DFT results

Compound  Symmetry  Functional  Remark  Mixing enthalpy with respect to C2/m Sc6AsS5 and C2/m Y6AsS5 [meV atom⁻¹]
monoclinic Sc3Y3AsS5  Cm  vdW-DF2  doubtful: it includes the strain energy of another functional's geometry  15.56